{"compound": "amorphous Ga2O3", "system": "one Ne atom, at one cell's lowest site, centred 2.24 Å from the nearest atom of the undisturbed glass, closest contact Ne to O 2.43 Å, at rest", "method": "r2SCAN+rVV10", "remark": "a learned potential made the glass", "highest harmonic normal-mode frequency of the gas species with the glass network fixed [cm^-1]": 260, "2nd highest harmonic vibrational wavenumber of the guest in the rigid glass [cm^-1]": 150, "ω_harm of the guest (3rd highest mode, fixed host) [cm^-1]": 100}
{"compound": "Si-rich hydrogenated amorphous silicon nitride (a-SiN:H, 13 at.% H, Si52N56H16 supercell)", "system": "one NH3 molecule, saddle point at a single cell's diffusion bottleneck, whose center is 1.72 Å from the closest atom of the guest-free glass, closest contact d(N–Si) = 1.77 Å", "method": "r2SCAN+rVV10", "remark": "the glass is a bond-switching model; bonds of the glass change; for the intact gas, which may also react with the glass; the gas reacts beyond the saddle; a lower path may be missing", "guest harm. vib. freq. (7th highest, glass fixed) [cm^-1]": 950, "guest harm. vib. freq. (8th highest, glass fixed) [cm^-1]": 820, "guest harm. vib. freq. (9th highest, glass fixed) [cm^-1]": 730, "guest harm. vib. freq. (10th highest, glass fixed) [cm^-1]": 550, "guest harm. vib. freq. (11th highest, glass fixed) [cm^-1]": 380}
{"compound": "glassy GeSe2", "system": "one H2O molecule, saddle point at a single cell's diffusion bottleneck, whose center is 1.84 Å from the closest atom of the guest-free glass, closest contact d(H–Se) = 2.30 Å", "method": "r2SCAN+rVV10", "remark": "a learned potential made the glass; a lower path may be missing", "highest harmonic normal-mode frequency of the gas species with the glass network fixed [cm^-1]": 3690, "2nd highest harmonic vibrational wavenumber of the guest in the rigid glass [cm^-1]": 3580, "ω_harm of the guest (3rd highest mode, fixed host) [cm^-1]": 1560, "guest harm. vib. freq. (4th highest, glass fixed) [cm^-1]": 390, "guest harm. vib. freq. (5th highest, glass fixed) [cm^-1]": 350, "guest harm. vib. freq. (6th highest, glass fixed) [cm^-1]": 340}
{"compound": "glassy MgSiO3", "system": "one H2O molecule, at rest in the deepest energy well of a single cell, centered 2.22 Å from the closest atom of the undisturbed matrix, with a closest contact of 1.68 Å between H and O", "method": "r2SCAN+rVV10", "remark": "a learned potential made the glass; for the intact gas, which may also react with the glass", "highest harmonic normal-mode frequency of the gas species with the glass network fixed [cm^-1]": 3540, "2nd highest harmonic vibrational wavenumber of the guest in the rigid glass [cm^-1]": 3450, "ω_harm of the guest (3rd highest mode, fixed host) [cm^-1]": 1650, "guest harm. vib. freq. (4th highest, glass fixed) [cm^-1]": 770, "guest harm. vib. freq. (5th highest, glass fixed) [cm^-1]": 650, "guest harm. vib. freq. (6th highest, glass fixed) [cm^-1]": 580}
{"compound": "glassy SnO2", "system": "one H2 molecule, at rest in the deepest energy well of a single cell, centered 2.32 Å from the closest atom of the undisturbed matrix, with a closest contact of 2.01 Å between H and O", "method": "r2SCAN+rVV10", "remark": "a learned potential made the glass; for the intact gas, which may also react with the glass", "highest harmonic normal-mode frequency of the gas species with the glass network fixed [cm^-1]": 4170, "2nd highest harmonic vibrational wavenumber of the guest in the rigid glass [cm^-1]": 780, "ω_harm of the guest (3rd highest mode, fixed host) [cm^-1]": 640, "guest harm. vib. freq. (4th highest, glass fixed) [cm^-1]": 580, "guest harm. vib. freq. (5th highest, glass fixed) [cm^-1]": 540, "guest harm. vib. freq. (6th highest, glass fixed) [cm^-1]": 450}
{"compound": "amorphous SiO2 of ordinary density, built by bond switching", "system": "one Cl2 molecule, at one cell's bottleneck, in a ring of 8 Si and 8 O atoms, centred 2.08 Å from the nearest atom of the undisturbed glass, closest contact Cl to O 2.68 Å, at the transition state", "method": "r2SCAN+rVV10", "remark": "the glass is a bond-switching model", "highest harmonic normal-mode frequency of the gas species with the glass network fixed [cm^-1]": 540, "2nd highest harmonic vibrational wavenumber of the guest in the rigid glass [cm^-1]": 260, "ω_harm of the guest (3rd highest mode, fixed host) [cm^-1]": 240, "guest harm. vib. freq. (4th highest, glass fixed) [cm^-1]": 100, "guest harm. vib. freq. (5th highest, glass fixed) [cm^-1]": 80}
{"compound": "glassy GeO2", "system": "one Ar atom, at one cell's bottleneck, in a ring of 11 Ge and 11 O atoms, centred 1.79 Å from the nearest atom of the undisturbed glass, closest contact Ar to O 2.65 Å, at the transition state", "method": "r2SCAN+rVV10", "remark": "a learned potential made the glass", "highest harmonic normal-mode frequency of the gas species with the glass network fixed [cm^-1]": 220, "2nd highest harmonic vibrational wavenumber of the guest in the rigid glass [cm^-1]": 170}